Calculated properties

Rh-Co-Ni-Cu compound RhCo3Ni2Cu6 (I4/mmm) by DFT (PBEsol) => elastic constant C13 172.7 GPa, elastic constant C33 238.6 GPa, elastic constant C44 116.9 GPa, largest spin moment on one atom 1.700 μB, Poisson's ratio (Hill average) 0.346, longitudinal speed of sound in a polycrystal 5.492 km/s
Pb3Cd3S2Se4 (P-3m1) by DFT (r2SCAN) => elastic constant C13 46.76 GPa, elastic constant C33 95.33 GPa, elastic constant C44 34.13 GPa, Poisson's ratio (Hill average) 0.303, longitudinal speed of sound in a polycrystal 3.699 km/s, transverse speed of sound in a polycrystal 1.967 km/s
Ta-Cr-Co compound Ta2CrCo (P4/mmm) by DFT (PBEsol) => elastic constant C13 161.1 GPa, elastic constant C33 397.5 GPa, elastic constant C44 60.44 GPa, Poisson's ratio (Hill average) 0.362, longitudinal speed of sound in a polycrystal 4.943 km/s, transverse speed of sound in a polycrystal 2.298 km/s
Ca4As2HBr (R-3m) by DFT (PBEsol) => elastic constant C13 23.86 GPa, elastic constant C33 29.29 GPa, elastic constant C44 23.70 GPa, Poisson's ratio (Hill average) 0.265, longitudinal speed of sound in a polycrystal 4.093 km/s, transverse speed of sound in a polycrystal 2.316 km/s
Pt-Pd-Au compound PtPd2Au (P4/mmm) by DFT (LDA) => elastic constant C13 213.3 GPa, elastic constant C33 275.1 GPa, elastic constant C44 84.77 GPa, Poisson's ratio (Hill average) 0.386, longitudinal speed of sound in a polycrystal 4.317 km/s, transverse speed of sound in a polycrystal 1.858 km/s
ordered Mg0.5Zn0.5Se (P3m1) by DFT (PBEsol) => elastic constant C13 37.14 GPa, elastic constant C33 96.30 GPa, elastic constant C44 15.45 GPa, Poisson's ratio (Hill average) 0.344, longitudinal speed of sound in a polycrystal 4.363 km/s, transverse speed of sound in a polycrystal 2.127 km/s
Ba-Au-Cu compound BaAuCu2 (R-3m) by DFT (r2SCAN) => elastic constant C13 24.54 GPa, elastic constant C33 79.94 GPa, elastic constant C44 9.39 GPa, Poisson's ratio (Hill average) 0.374, longitudinal speed of sound in a polycrystal 3.134 km/s, transverse speed of sound in a polycrystal 1.406 km/s
Y-Cr-Pd compound YCrPd6 (P4/mmm) by DFT (LDA) (remark: not the ground state) => elastic constant C13 150.7 GPa, elastic constant C33 246.7 GPa, elastic constant C44 93.94 GPa, largest spin moment on one atom 2.459 μB, magnetocrystalline anisotropy (positive for an easy axis) -0.017 meV/atom, magnetocrystalline anisotropy per volume (positive for an easy axis) -0.179 MJ/m³